Q: What does TPSSh give for Li$_{4}$Ba$_{4}$Bi$_{3}$Sb (space group #107) (remark: doubtful: it includes the strain energy of another functional's geometry)?
A: The alloy formation enthalpy from the P4/nmm parent compounds LiBaBi and LiBaSb is -0.777 meV/atom.